Simulation summary

When Se (amorphous) is measured, the refractive index is 2.92 (at 589 nm, 298 K). When Se (trigonal, P3121) is measured, the size of the birefringence is 1.04. When Se (α-monoclinic, P21/c) is measured, the electronic permittivity is 6.1. Se (C2221) was studied in r2SCAN and r2SCAN+rVV10, where its electronic permittivity equals 7.90, its ionic permittivity equals 0.26, its refractive index equals 2.81, its birefringence equals 0.573, its reflectance below the gap equals 0.226 and its electronic polarisability equals 4.86 Å³ per formula unit. Within HSE06+SOC, hole transport in ordered SnTe0.2Se0.8 (C2/m) is found to have a highest power factor over relaxation time (with a coefficient of at least 100 microvolt per K, 300 K) of 9.5 ×10¹⁰ W/(m K² s), a highest power factor over relaxation time (with a coefficient of at least 100 microvolt per K, 600 K) of 29 ×10¹⁰ W/(m K² s) and a highest power factor over relaxation time (with a coefficient of at least 100 microvolt per K, 900 K) of 95 ×10¹⁰ W/(m K² s).